{"compound": "BeTlBr3(001) slab", "space_group": "C2/m, no. 12", "system": "16.3 Å thick", "method": "HISS+SOC", "calculated energy band gap [eV]": 4.63}
{"compound": "YMnCrSi2", "space_group": "I-4m2, no. 119", "method": "HSE03", "electronic DOS in a window of about ±0.4 eV centered on the Fermi energy [states/eV per atom]": 0.304, "spin polarization P close to the Fermi level [%]": 22.65, "maximum site-projected spin moment [Bohr magnetons]": 4.012}